orthorhombic Ta3N5, Ta-site Er, Wyckoff position 4c, coordinated by 6 N at an average distance of 2.08 Å by DD-RSH-CAM (remark: this charge state isn't settled) => r_min(Er–N), charge state q = +4 2.22 Å, displacement of Er from the lattice site in charge state +4 2.36 Å, r_min(Er–N), charge state q = +3 2.19 Å, displacement of Er from the lattice site in charge state +3 0.18 Å, r_min(Er–N), charge state q = +2 2.28 Å, displacement of Er from the lattice site in charge state +2 0.26 Å